Calculated properties

| Compound | Symmetry | Method | Formation energy [eV per atom] |
|---|---|---|---|
| FeNiP | P-62m | r2SCAN | -0.4 |